* nitrogen at the asymmetric Σ9 (111)/(-1-15)[1-10] tilt boundary in face-centered cubic copper, area per solute atom of 1.00 nm²: r²SCAN (remark: not checked against measurements) solute segregation energy at the fracture surface, lowest-energy site of both surfaces, relative to an interstitial site in bulk Cu (negative means attraction to the surface) -1.59 eV
* O at the Cu(111)/C-terminated 3C-SiC(-1-1-1) coincidence interface, one solute per 0.72 nm² of interface, lattice-matched at 13:9 surface cells with a 13.9° twist, mismatch strain of -1.4% and -1.4% taken up by SiC: r²SCAN (remark: not checked against measurements; an idealized interface, with no sites tried inside the SiC; includes a transfer of charge that parted faces wouldn't have) bulk-to-free-surface segregation energy of an interstitial solute, bulk Cu to SiC fracture surface (negative ⇒ segregation favoured) -1.23 eV
* C at the coincidence interface of Cu(111) with Ta-terminated trigonal Ta2N(0001), one solute atom per 0.72 nm², matched at 13:9 surface cells, rotated by 13.9°, Ta2N strained by -1.2% and -1.2%: r²SCAN (remark: not checked against measurements; an idealized interface, with no sites tried inside the Ta2N; the conductor would break within itself first) fracture-surface segregation energy of an interstitial solute relative to bulk Cu, solute on the Cu side (negative if bound) -0.30 eV
* O at the coincidence interface of Cu(111) with O-terminated α-quartz SiO2(0001), one solute atom per 0.66 nm², matched at 4:1 surface cells, rotated by 0°, SiO2 strained by 2.8% and 2.8%: r²SCAN (remark: not checked against measurements; an idealized interface, with no sites tried inside the SiO2; the conductor would break within itself first; the bare oxygen-rich face may have a lower form) fracture-surface segregation energy of an interstitial solute relative to bulk Cu, solute on the Cu side (negative if bound) -2.45 eV
* boron at the coincidence-lattice interface of copper (111) with the nitrogen-terminated (111) face of TiN, one solute per 0.66 nm² of interface, lattice-matched at 4:3 surface cells with a 30° twist, mismatch strain of -2.4% and -2.4% taken up by TiN: r²SCAN (remark: not checked against measurements; an idealized interface, with no sites tried inside the TiN) bulk-to-free-surface segregation energy of an interstitial solute, bulk Cu to TiN fracture surface (negative ⇒ segregation favoured) -3.58 eV